First-principles data

When a freestanding sheet of GeSe is calculated with hybrid DFT (HSE06), the computed bandgap is 3.03 eV.